First-principles data

Within GGA-PBEsol, antiperovskite Er3TlC (space group Pm-3m) is found to have a shear modulus of 73 GPa and a Young's modulus of 173 GPa.
Within r2SCAN+U, the bismuth nickel oxide Bi2NiO6 (space group P312, no. 149) is found to have a shear modulus of 58 GPa and a Young's modulus of 152 GPa.